{"formula": "Mn impurity at the Σ5 (210)[001] symmetric tilt grain boundary in face-centered cubic Cu", "case": "Cu substitutional site, 2.6 Å off the boundary plane, 1 solute/0.86 nm²", "xc": "r2SCAN", "remark": "this method missed its lab check", "segregation energy from a substitutional site in bulk Cu (negative if bound) [eV]": -0.05}